Calculated properties

formula; space group; functional; remark; result; experimental value
YLa; P-6m2, hexagonal; DFT-r2SCAN; -; "J_s 0.00 T; abs(P(E_F)) 0.0 %"; -
FeCa2N2; C2/m, monoclinic; DFT-r2SCAN; -; "J_s 0.00 T; energetic preference for ferromagnetism over the lowest-lying alternative ordering -344 meV per magnetic atom"; -
Heusler SnMnRh2; Fm-3m, cubic; DFT-r2SCAN; -; "J_s 0.96 T; abs(P(E_F)) 64 %; energetic preference for ferromagnetism over the lowest-lying alternative ordering 20 meV per magnetic atom"; saturation moment per atom 0.775 μB (Heusler, 5 K)
FeO; C2/c, monoclinic; r2SCAN+U; -; "J_s 0.00 T; energetic preference for ferromagnetism over the lowest-lying alternative ordering -26 meV per magnetic atom"; -
Co2LiO4; P2/m, monoclinic; DFT-r2SCAN; the magnetic order is undecided; "J_s 0.00 T; abs(P(E_F)) 0.0 %; energetic preference for ferromagnetism over the lowest-lying alternative ordering -1.4 meV per magnetic atom"; -
BiHgK2; I4/mmm, tetragonal; DFT-r2SCAN; -; "J_s 0.00 T; abs(P(E_F)) 0.0 %"; -